| Compound | System | Theory | Remark | Result |
|---|---|---|---|---|
| bare, unpassivated (-111) surface of the monoclinic polymorph of HfO2 | C atom (bonded to H and 2 C; one of 5 alike) of intact adsorbed aniline, θ = 0.76 nm⁻² | r2SCAN ΔSCF on r2SCAN+rVV10 geometries | its lab check passed, but had no case like this | E_B(C 1s) (adsorbate-free surface E_vac = 0, calibrated to one experimental line) 289.99 eV |
| amorphous SiO2 with 4.1 OH per nm² | C atom (bonded to 3 H and Al; one of 2 alike) of intact adsorbed AlHMe2, coverage 0.69 per nm² | HSE06 ΔSCF on r2SCAN+rVV10 geometries | its lab check passed, but had no case like this; one small patch, and a learned potential made the glass; the surface is metastable, as it has a lower form; at best metastable, as a reacted form is lower | E_B(C 1s) (adsorbate-free surface E_vac = 0, calibrated to one experimental line) 288.38 eV |
| clean Ru(0001) | C atom (bonded to O and Co, and to 3 Ru of the surface; one of 2 alike) of intact adsorbed CoCp(CO)2, θ = 0.99 nm⁻² | PBEsol ΔSCF on r2SCAN+rVV10 geometries | its lab check passed, but had no case like this; at best metastable, as a reacted form is lower | C 1s core-electron binding energy (CEBE) from E_F on a scale anchored to one measured line 285.48 eV |
| am-Al2O3 with a surface F concentration of 7.2 at./nm² | C atom (bonded to 3 H and Ga; one of 2 alike) of intact adsorbed GaMe3, θ = 0.90 nm⁻² | HSE06 ΔSCF on r2SCAN+rVV10 geometries | its lab check passed, but had no case like this; one small patch, and a learned potential made the glass; the surface is metastable, as it has a lower form; at best metastable, as a reacted form is lower; a bond of the surface opens | E_B(C 1s) (adsorbate-free surface E_vac = 0, calibrated to one experimental line) 289.98 eV |
| hydroxylated monoclinic ZrO2(-111), with 4.5 bridging OH per nm² | C atom (bonded to 3 H and C; one of 2 alike) of intact adsorbed acetylacetone (enol), coverage 0.75 per nm² | PBEsol ΔSCF on r2SCAN+rVV10 geometries | its lab check passed, but had no case like this; at best metastable, as a reacted form is lower; a bond of the surface opens | E_B(C 1s) (adsorbate-free surface E_vac = 0, calibrated to one experimental line) 289.74 eV |
| Mo(110) surface with a 1/2 ML (2×1) oxygen overlayer in threefold sites | C atom (bonded to 3 H and C; 2.5 Å above the adsorbate-free surface's top heavy atom; one of 2 alike) of intact adsorbed AlEt3, θ = 0.89 nm⁻² | PBEsol ΔSCF on r2SCAN+rVV10 geometries | its lab check passed, but had no case like this; at best metastable, as a reacted form is lower | C 1s core-electron binding energy (CEBE) from E_F on a scale anchored to one measured line 284.24 eV |
| bare (0001) β-Si3N4 | C atom (bonded to H and 2 C, and to Si of the surface) of intact adsorbed acetylacetone (enol), θ = 0.67 nm⁻² | HSE06 ΔSCF on r2SCAN+rVV10 geometries | its lab check passed, but had no case like this; the surface is metastable, as it has a lower form; at best metastable, as a reacted form is lower | E_B(C 1s) (adsorbate-free surface E_vac = 0, calibrated to one experimental line) 291.02 eV |
| pristine surface of amorphous InGaZnO4 | C atom (in C2H6Ga; bonded to 3 H and Ga; C-Ga 1.96 Å) of reacted GaMe3 (split into C2H6Ga (on O) and CH3 (on Ga)), θ = 0.86 nm⁻² | r2SCAN ΔSCF on r2SCAN+rVV10 geometries | its lab check passed, but had no case like this; one small patch, and a learned potential made the glass; other products may be lower | E_B(C 1s) (adsorbate-free surface E_vac = 0, calibrated to one experimental line) 289.51 eV |